Computed values

Crystal & System & Method & Remark & Change in adsorption energy from the clean surface (positive if weaker) [eV] \\
\hline
CHOH on acac-precovered Mo(321) (1.8 acac/nm²) & 1.67 nm² cell, acac: acetylacetonate & RPBE//rev-vdW-DF2 & the same calculation in rev-vdW-DF2 missed its lab check on clean surfaces; the layer has a lower arrangement that the search missed; the clean surface's cell may differ in width & 0.05 \\
CH₂ adsorbed at Rh(111) with 2.5 nm⁻² of pre-adsorbed Me-amd & 1.57 nm² cell, Me-amd: N,N'-dimethylacetamidinate & optB88-vdW//rev-vdW-DF2 & the same calculation in rev-vdW-DF2 missed its lab check on clean surfaces; the clean surface's cell may differ in width & 0.06 \\
Ir(C2H4)2Cp adsorbed on Ir(111) precovered with 3.7 NH per nm² & cell cross-section 1.61 nm^2 & r²SCAN+rVV10//rev-vdW-DF2 & the same calculation in rev-vdW-DF2 missed its lab check on clean surfaces; the layer has a lower arrangement that the search missed; the search may have missed a lower arrangement of the layer; it binds differently on the clean surface & 0.25 \\
Ru(EtCp) adsorbed on Ru(10-15) precovered with 11.8 O per nm² & cell cross-section 1.35 nm^2 & r²SCAN+rVV10//rev-vdW-DF2 & the same calculation in rev-vdW-DF2 missed its lab check on clean surfaces; an adsorbate's ring lies on the surface, and has nearly left its metal; the search may have missed a lower arrangement of the layer; it binds differently on the clean surface & 1.79 \\